Zr2CO (R-3m) | SevenNet-0 (machine-learned potential) | heat of formation: -1.77 eV atom⁻¹
ordered GeS0.5Se0.5 (Pmc2_1), two-dimensional crystal, 1 layer thick | GGA-PBE | EA: 3.32 eV
ordered Si1.5Ge0.5CO2 (C2) | MACE-MPA-0+D3(BJ) (machine-learned potential) | heat of formation: -1.45 eV atom⁻¹
IrRu (110) surface (P4/mmm), t_film = 7.7 Å | WC | electronic DOS in a window of about ±0.2 eV centered on the Fermi energy: 1.288 states/eV per atom
Al2YLaO6 (R32), Y-site Sc, 1-in-4 replacement | GGA-PBE | substitution energy: 1.13 eV
MgCdSn2O6 (R3), neutral Cu interstitial, 40-atom cell, from the pure elements | PET-OMAD-S (machine-learned potential) | ΔE_f: 2.75 eV
CdSnO3 (cadmium metastannate) (C2/m), Sn-site Sb, Sb doping level: 16.7% | GGA-PBEsol | unit cell dimension a: 12.03 Å | b-axis length: 3.267 Å | c lattice constant: 7.401 Å | average nearest-neighbor distance at the 6-coordinate dopant site: 2.050 Å | change in average atomic volume: 1.530 %
AlBN2, (11-20) surface slab, ~8 Å thick ({110} of the parent cubic lattice) | GGA-PBEsol | EA: 2.65 eV
KNaAg2Se2 (Cm) | PBE+D3 | conduction-band effective mass: 0.20 m_e
ordered Hf0.5Zr0.5O2 (010) surface (Pc), t_film = 10.6 Å | GGA-PBEsol (remark: doubtful: it includes the strain energy of another functional's geometry) | surface energy σ: 1.60 J m⁻²
Sr5CdO6 (Pmmm), neutral Li interstitial, 24-atom cell, from the pure elements | GGA-PBEsol | ΔE_f: 0.91 eV
ReWO6 (P4/mmm), W-site Ta, 1-in-4 replacement | GGA-PBE (remark: doubtful: it includes the strain energy of another functional's geometry) | substitution energy: -1.55 eV
phenacite-type germanium nitride (0001) surface, t_film = 4.6 Å | PW91 | EA: 5.61 eV
ordered Sc0.5In0.25Al0.25N (Cm) | optB88-vdW | theoretical widest band gap in the vicinity of the Fermi level: 1.360 eV | theoretical energy of the lowest unoccupied state relative to the highest occupied state: 1.360 eV
ordered Ta0.5Nb0.5Co3 (Fm-3m), Ta-site Zr, 1-in-4 replacement | GGA-PBEsol | substitution energy: 0.36 eV
GePbCSn (11-20) surface (R3m), t_film = 8.1 Å | PET-OMAD-S (machine-learned potential) | surface energy σ: 0.67 J m⁻²